First-principles data

compound	symmetry	system	method	remark	result
HgCd₃Te₄(001) surface	I4̄2m, #121	-	r2SCAN+rVV10	-	surface energy σ 0.4 J m-2
Li₄FeW₂SbO₁₂	P1, #1	-	r2SCAN+U	-	bulk modulus K 146 GPa
Bi₃ScO₆	R3̄, #148	-	HSE	-	theoretical minimum direct energy gap 3.62 eV
chalcopyrite CuGaTe2	I-42d	-	a search for surface states (r2SCAN+rVV10)	may differ on a face or cut of like energy	theoretical in-gap extent of unoccupied surface states below the bulk CBM 0.00 eV; theoretical band gap narrowing due to occupied surface states 0.00 eV; theoretical total in-gap energy width of surface states 0.00 eV
Cu₇GaAl₄	P1̄, #2	-	a learned potential, on slabs that it relaxed and DFT didn't	-	⟨γ⟩_Wulff (MLIP-relaxed slabs, not DFT-relaxed) 1.432 J m-2; area fraction of the dominant facet family in the Wulff shape (MLIP-relaxed slabs, no DFT relaxation) 22 %; equilibrium morphology flatness from MLFF-optimised slabs without DFT re-optimisation 1.04; elongation of the equilibrium crystal shape from slabs relaxed with a machine-learned potential rather than DFT 1.02; sphericity Ψ of the Wulff construction from slabs optimized with a machine-learned interatomic potential and not with DFT 0.92
Pd13S2	P-1	-	r2SCAN+rVV10	-	net magnetization 0.0 μB/atom
ThB4O8	C2/c	-	derived from a search for surface states (r2SCAN)	may differ on a face or cut of like energy	fraction of the bulk semilocal band gap retained at the surface 89 %
RbAu₃Se₂	P3̄m1, #164	-	r2SCANh	-	enthalpy of formation -0.5 eV atom⁻¹
Nb₄CuSi(210) surface	P4/mcc, #124	-	r²SCAN	-	surface energy σ 2.6 J m-2
primitive tetragonal YRh₄B₄(001) surface	-	-	r²SCAN	-	r2SCAN-calculated energy of nondissociative adsorption of CH₄ -0.34 eV
HfGa2-type TiAl₂	-	-	r²SCAN	-	enthalpy of formation -0.5 eV atom⁻¹
Ir₃AsSe₇	R3, #146	-	r2SCAN+rVV10	-	enthalpy of formation -0.5 eV atom⁻¹
Cu₂CdGeTe₂Se₂	C2, #5	Mg at an interstitial site (Mgᵢ)	r2SCAN+rVV10, against HSE06's band edges	-	donor ionisation energy (EC − ED) 0.16 eV; deepest defect energy level (above the VBM or below the CBM, whichever is closer) 0.24 eV
HfTaRe(031) surface	Imma, #74	-	r²SCAN	-	surface energy σ 3.2 J m-2
Ca₄RuO₆(112̄0) surface	R3̄c, #167	-	r²SCAN	on (11−20), C next to Ca, H to Ca and O	activation barrier Ea for CH₄(ads) dissociation calculated with the r2SCAN functional 1.00 eV; Ea(CH₄(g) dissociative adsorption, r2SCAN) 0.798 eV; energy of the CH₄ dissociation transition state with the r2SCAN functional 0.80 eV
Lu₂Fe₃Al	R3̄m, #166	-	r²SCAN	-	net magnetization 0.0 μB/atom